First-principles data

Q: What does PBEsol+DMFT give for tetragonal Sr₂CuGe₂O₇(100) (space group P-42₁m) (d_slab = 12.4 Å)?
A: The largest lasting moment of a d shell in the paramagnet is 0.945 μB and the largest instantaneous moment of a d shell is 0.984 μB.

Q: What does optPBE-vdW give for MgAg3Zn3 (space group P63/m) (remark: doubtful: it includes the strain energy of another functional's geometry)?
A: The formation energy is -0.08 eV per atom.

Task: estimate the HSE06 result for a (001) thin film of Zr₃Au₂Zn₄ (~14 Å slab cut parallel to {10-11} of the hexagonal parent structure, with Hg occupying the outermost Zn sites).
Answer: work function 4.37 eV

Task: estimate the BEEF-vdW result for a vanadium dopant on a Zn site (site 2 of 4) in rhombohedral ordered Cd₀.₃₇₅Hg₀.₁₂₅Zn₀.₅Te (space group R3m) (sublattice concentration 1/12) (remark: doubtful: the moment doesn't fit the electron count, so bands are partly filled on this k-mesh).
Answer: computed gap between filled and empty levels 0.000 eV

Task: estimate the HSE06 result for Ca5RhPd4 (space group P4/mmm).
Answer: computed band gap 0.00 eV

Q: What does PBEsol give for the (100) surface of YMn2Ge2 (space group I4/mmm) (7.8 Å film)?
A: The work function is 4.26 eV.

Q: What does r2SCAN give for Sc3Ir2Zn (space group P4/mmm)?
A: The volume is 17.2 Å³ per atom.

Q: What does rev-vdW-DF2 give for a sheet of OsOCl2 (space group Immm) (1 layer)?
A: The density of states within about 0.2 eV of the Fermi level is 0.222 states/eV per atom.

Task: estimate the r2SCAN result for monoclinic Mn₂TiS₄(010) (space group C2/m) (d_slab = 6.6 Å) (remark: doubtful).
Answer: surface energy 0.38 J/m²

Task: estimate the GAM result for the Vac_Sn⁰ defect (site 5 of 5) in rhombohedral Sn₅Si₂Ge₇ (space group R3m) (supercell size: 42 atoms, reference: pure elements) (remark: doubtful: it includes the strain energy of another functional's geometry).
Answer: formation energy -1.01 eV

Q: What does MS1 give for a sheet of Hf3TaSe4Te4 (space group Cm) (1 layer)?
A: The density of states within about 0.2 eV of the Fermi level is 0.392 states/eV per atom.

Task: estimate the r2SCAN result for the (001) surface of Sc3Au2Ga4 (space group C2/m) (7.3 Å film).
Answer: work function 4.21 eV